Within r2SCAN on HSE06 geometries, S on N's site next to S on N's site in wurtzite AlN (space group P63mc) (charge -1, spin 1/2, about Cs symmetry, nucleus: Al with 4 N at 1.89 to 1.91 Å, 2.64 Å from the atom with the most spin, mean of 2 alike) is found to have a quadrupole coupling eQVzz/h of ²⁷Al of 1.38 MHz and a net spin on the atom (in its Voronoi cell) of 0.109 electrons.